DFT results

r2SCAN predicts that CuAu-ordered Ga2PAs [P-4m2] (-3% biaxial strain in the (001) plane) has a strain-induced change in total energy of 17.90 meV atom⁻¹ and an average in-plane normal stress (+ tensile, − compressive) of -4.571 GPa.
r2SCAN gives ScAl3O6 [No. 146] (+3.6% uniaxial strain along [0001]) a strain-induced change in total energy of 12.56 meV atom⁻¹ and an applied uniaxial stress (σ > 0 for tension) of 12.06 GPa.
rev-vdW-DF2 gives As4S4TeSe [Imm2] (+1.5% uniaxial strain along [100]) a strain-induced change in total energy of 1.236 meV atom⁻¹ and an applied uniaxial stress (σ > 0 for tension) of 1.010 GPa.
PET-MAD-S 1.6 (machine-learned potential) gives B3 ZnO (+2% biaxial strain in the (111) plane) a strain-induced change in total energy of 7.045 meV atom⁻¹ and an average in-plane normal stress (+ tensile, − compressive) of 4.863 GPa.
MACE-MPA-0 (machine-learned potential) gives Cr3P [I-4] (+1.5% biaxial strain in the (001) plane, other dimensions held) (remark: doubtful) a strain-induced change in total energy of 6.707 meV atom⁻¹ and an average in-plane normal stress (+ tensile, − compressive) of 6.050 GPa.
PBEsol gives SrBaRhO4 [No. 107] (+2.4% biaxial strain in the (001) plane, other dimensions held) a strain-induced change in total energy of 15.20 meV atom⁻¹ and an average in-plane normal stress (+ tensile, − compressive) of 6.747 GPa.
PBE gives o-HfO2 [No. 29] (+2% uniaxial strain along [100], other dimensions held) (remark: doubtful) a strain-induced change in total energy of 3.921 meV atom⁻¹.
GFN1-xTB (tight binding) gives In2PAs [No. 115] (-1% biaxial strain in the (110) plane) a strain-induced change in total energy of 0.974 meV atom⁻¹ and an average in-plane normal stress (+ tensile, − compressive) of -0.593 GPa.